Simulation summary

- As1 Ge1 Se1, P on the As site in a sheet, 1/12 substitution: HISS ionization energy 5.70 eV
- Rb2HOBr (P21/m), (010) surface, 8.8 Å film: HSE06 ionization energy 5.80 eV